At the TASK level, interstitial H near the Si$_{3}$N$_{4}$/Si(001) interface (interface 2, 0.3 Å deep in Si, 1 bonded N neighbours when charged +1, 1 bonded Si when charged -1) (remark: one site in one model; one charge is only metastable; the H stays a proton, with its electrons on the stack's own atoms; the same calculation in HSE06 missed its lab check) shows a thermodynamic transition level ε(0/-1) relative to the Si valence band maximum of -0.14 eV.

According to HISS, an O vacancy near an interface of the HfO$_{2}$/SiO$_{2}$/Si(001) stack (in a-HfO$_{2}$, 2.7 Å from interface 2, the first SiO$_{2}$–HfO$_{2}$ interface, 3-fold Hf-coordinated site) (remark: one site in one model; a lower structure may be missing; the same calculation in HSE06 missed its lab check) has a thermodynamic transition level ε(+2/+1) relative to the Si valence band maximum of 0.85 eV.

At the HISS level, a Si dangling bond (three O back bonds) near the SiO$_{2}$/Si(001) interface (model 2) (2.6 Å into the a-SiO$_{2}$ from interface 1) (remark: one site in one model; one charge is only metastable; the same calculation in HSE06 missed its lab check) shows a thermodynamic transition level ε(0/-1) relative to the Si valence band maximum of 1.85 eV.

At the HISS level, interstitial H near the HfO$_{2}$/Si(001) interface (7.9 Å into the Si from interface 2, the lower (001) face of Si against HfO2, bonded to 2 Si at charge +1, bonded to 1 Si at charge -1) (remark: one site in one model; a metastable level in HSE06; its depth differs with its charge; the same calculation in HSE06 missed its lab check) shows a thermodynamic transition level ε(+1/0) relative to the Si valence band maximum of 1.19 eV.